DFT results

Task: estimate the transition-state theory on optB88-vdW//r²SCAN+rVV10 result for the reaction O-[C3H9Si]* + Hf(NMe2)4 → O-Hf(NMe2)3* + [C3H9Si]NMe2 (Hf(NMe2)4 = tetrakis(dimethylamido)hafnium) at a full inhibitor layer of (dimethylamino)trimethylsilane (bound by SiMe3(NMe2) → SiC3H9* + C2H6N*; 0.8 per nm²) on bare amorphous HfO2 surface (surface cell area 1.19 nm², p = 10 Pa) (remark: not checked against measurements; one patch of a glass that a learned potential made; with estimated vibrations).
Answer: Arrhenius activation energy of the reaction from the adsorbed state (250 °C) 1.30 eV, log10 of the rate constant of the reaction from the adsorbed state in s⁻¹ (250 °C) 0.6, log10 of the reverse rate constant in s⁻¹ (250 °C) -1.1 and log10 of the reaction probability per collision (250 °C) -7.4